Calculated properties

| Crystal | Space group | System | Method | Remark | Result |
|---|---|---|---|---|---|
| tetragonal PdRh2 | #139 | - | PET-MAD-S 1.6 (machine-learned potential) | without LO-TO splitting | ω_max(Γ) 232 cm^-1 |
| Sc3CoAu2 | P4/mmm | Zn substituting for Au, 5.56% Zn | N12 | - | DOS within ~0.4 eV of EF 0.824 states/eV per atom; spin polarization around the Fermi energy 2.60 %; largest local magnetic moment (spin contribution) 0.609 μ_B |
| tetragonal CrPd6Pt | #123 | substitutional silver on the platinum site, 1 out of 4 | SevenNet-0 (machine-learned potential) | - | ΔE_sub -0.12 eV |
| trigonal ordered Ta1.75Nb0.25C | #156 | substitutional boron on the carbon site (site 4 of 4), B doping level: 25% | PBEsol+DMFT | - | maximum long-time d-shell magnetic moment in the paramagnetic phase 0.077 μ_B; maximum instantaneous local moment of a d shell 1.685 μ_B |
| rhombohedral Ni2Sn3 | #167 | - | GGA-PBEsol | - | lowest optical-branch frequency at the BZ center (negative for an imaginary mode) 40.03 cm^-1 |
| tetragonal Ag3Ti2 | #129 | (110) slab, 9.4 Å thick | rMS-RPBEl | doubtful: it includes the strain energy of another functional's geometry | surface energy per unit area 1.31 J/m^2 |
| trigonal CeH2O6P2 | #164 | freestanding sheet, 2-layer-thick film | GGA-PBEsol | - | theoretical Eg 1.63 eV |
| orthorhombic CoNi3Pd3 | #44 | (110) slab, 10.6 Å thick | r²SCAN | - | E_vac − EF 4.84 eV |
| trigonal ordered Hg0.25Zn0.75S | #156 | - | LDA | doubtful: it includes the strain energy of another functional's geometry | formation energy from the elements -0.73 eV atom⁻¹ |
| monoclinic Cd3Mg2Se6Zn | #8 | neutral magnesium self-interstitial, supercell of 36 atoms | HSE | - | theoretical largest eigenvalue gap in the neighborhood of the Fermi level 0.887 eV; theoretical highest occupied to lowest unoccupied eigenvalue gap 0.525 eV |
| tetragonal BeCl4Cu2 | #121 | neutral beryllium-on-copper antisite defect, supercell of 35 atoms | r²SCAN | - | mean outward NN displacement Δr around the defect -0.281 angstrom; maximum displacement of a host atom from its unrelaxed position 0.983 angstrom |
| monoclinic ordered Sn0.5Si0.25Ge0.25O2 | #5 | neutral germanium-on-tin antisite defect, supercell of 24 atoms | HSE06@PBE | - | theoretical largest eigenvalue gap in the neighborhood of the Fermi level 4.702 eV; theoretical highest occupied to lowest unoccupied eigenvalue gap 4.702 eV |
| hexagonal ordered Hf0.5Ti0.5As0.5P0.5 | #186 | neutral titanium self-interstitial, supercell of 32 atoms | GGA-PBEsol | - | DOS within ~0.4 eV of EF 0.395 states/eV per atom |
| monoclinic ordered Rb1.5K0.5AgSb | #6 | - | r²SCAN | - | lattice parameter a 6.744 angstrom; b-axis lattice constant 6.460 angstrom; c 7.042 angstrom |
| monoclinic Hf5Te8 | #12 | neutral interstitial boron, supercell of 26 atoms | GGA-PBEsol | - | DOS within ~0.4 eV of EF 0.455 states/eV per atom |
| tetragonal ordered Cs0.25Rb0.75SrSb | #107 | - | PET-OMAD-S (machine-learned potential) | - | incompressibility 16 GPa |
| FeCo5 | Cmmm | (010) surface, 15.8 Å film | PBEsol+DMFT | - | maximum long-time d-shell magnetic moment in the paramagnetic phase 2.092 μ_B; maximum instantaneous local moment of a d shell 2.520 μ_B |
| hexagonal Ir3NbY2 | #194 | substitutional scandium on the niobium site, 1 out of 6 | r²SCAN | - | lattice parameter a 5.623 angstrom; c 8.238 angstrom; ⟨d⟩ from the doped site to its 6 NNs 2.714 angstrom; relative variation of the volume per atom 0.316 % |
| monoclinic AgBi2F8 | #12 | (110) slab, 3.5 Å thick | HSE | doubtful: it includes the strain energy of another functional's geometry | surface energy per unit area 0.15 J/m^2 |
| hexagonal IrLa3Pd2Sn3 | #189 | (10-10) slab, 6.5 Å thick | HSE | - | E_vac − EF 2.63 eV |
| tetragonal Al5CuIr4 | #123 | - | LDA | - | DOS within ~0.4 eV of EF 0.246 states/eV per atom |
| trigonal Al4In2P5Sb | #156 | neutral missing aluminum atom (site 1 of 4), supercell size: 36 atoms, reference: pure elements | PET-OMat-S (machine-learned potential) | - | formation energy E_f 1.62 eV |
| tetragonal titanium(IV) sulfide | #141 | substitutional iron on the titanium site, 1 out of 8 | GGA-PBEsol | doubtful: the moment doesn't fit the electron count, so bands are partly filled on this k-mesh | total magnetization of the cell 1.89 μ_B; largest local magnetic moment (spin contribution) 1.569 μ_B |
| Y2PdGa | P4/mmm | (110) surface, 12.4 Å film | PET-OMat-S (machine-learned potential) | - | surface energy per unit area 0.94 J/m^2 |
| orthorhombic Cu2GeS2Te | #44 | substitutional arsenic on the sulfur site, 1 out of 10 | HSE | - | theoretical largest eigenvalue gap in the neighborhood of the Fermi level 0.784 eV; theoretical highest occupied to lowest unoccupied eigenvalue gap 0.000 eV |
| orthorhombic CaMg2Rh | #62 | - | optPBE-vdW | - | DOS within ~0.4 eV of EF 0.504 states/eV per atom |
| cubic PtRh7 | #225 | substitutional nickel on the platinum site, 1 out of 4 | PET-OMat-S (machine-learned potential) | - | ΔE_sub 0.31 eV |
| cubic InPdPtY | #216 | substitutional zinc on the platinum site, 1 out of 8 | r²SCAN | - | ΔE_sub 1.36 eV |
| α-calcium fluoride | - | substitutional cobalt on the calcium site, 1 out of 8 | LDA | - | ΔE_sub 7.79 eV |
| monoclinic Co3Ir6ScZr2 | #12 | - | HSE | doubtful: it relaxed to a cell whose proportions differ from the given one's by over 8% | volume per atom 15.2 Å3/atom |
| monoclinic Cd7SSe2Te4 | #8 | substitutional indium on the cadmium site (site 4 of 7), 1 out of 14 | HSE | - | theoretical largest eigenvalue gap in the neighborhood of the Fermi level 0.746 eV; theoretical highest occupied to lowest unoccupied eigenvalue gap 0.000 eV |
| Co2BiO6 | P-31m | neutral Bi-on-Co antisite, 27-atom cell | HSE | - | total magnetization of the cell 1.006 μ_B; largest local magnetic moment (spin contribution) 0.301 μ_B |